amorphous InGaZnO4 cooled from the melt at 3 K/ps, Zn atom (bonded to 4 O; 3.64 Å from the defect) at an O vacancy (charge 0; the missing O was bonded to 1 In, 1 Ga and 1 Zn; nearest metals In at 1.7 Å, Zn at 2.0 Å, Ga at 2.1 Å, Zn at 2.8 Å and Ga at 3.1 Å)
functional: LAK on r²SCAN geometries
remark: such values missed their lab check; a learned potential made the glass; it may ionize in a larger cell; the sign means little, as η is near 1
quadrupole coupling C_Q of ⁶⁷Zn: -23.8 MHz